1. WPd2Pt (No. 99): r2SCAN 5d orbital population per W atom (occupied states) 4.8, EF-referenced center of mass of the occupied W 5d partial DOS -3.26 eV, 4d orbital population per Pd atom (occupied states) 9.2, EF-referenced center of mass of the occupied Pd 4d partial DOS -2.95 eV, 5d orbital population per Pt atom (occupied states) 8.9, EF-referenced center of mass of the occupied Pt 5d partial DOS -3.99 eV
2. Ti3RhGa2 (No. 123): r2SCAN 3d orbital population per Ti atom (occupied states) 2.9, EF-referenced center of mass of the occupied Ti 3d partial DOS -1.72 eV, 4d orbital population per Rh atom (occupied states) 8.2, EF-referenced center of mass of the occupied Rh 4d partial DOS -3.18 eV, 4s orbital population per Ga atom (occupied states) 1.1, EF-referenced center of mass of the occupied Ga 4s partial DOS -6.88 eV
3. LaGaSi2 (No. 164): r2SCAN 4p orbital population per Ga atom (occupied states) 1.9, EF-referenced center of mass of the occupied Ga 4p partial DOS -4.47 eV, 3p orbital population per Si atom (occupied states) 2.8, EF-referenced center of mass of the occupied Si 3p partial DOS -3.43 eV
4. Mg14NbBi (P-6m2): r2SCAN 4d orbital population per Nb atom (occupied states) 5.3, EF-referenced center of mass of the occupied Nb 4d partial DOS -1.20 eV, 6s orbital population per Bi atom (occupied states) 1.9, EF-referenced center of mass of the occupied Bi 6s partial DOS -11.53 eV, 6p orbital population per Bi atom (occupied states) 4.7, EF-referenced center of mass of the occupied Bi 6p partial DOS -3.38 eV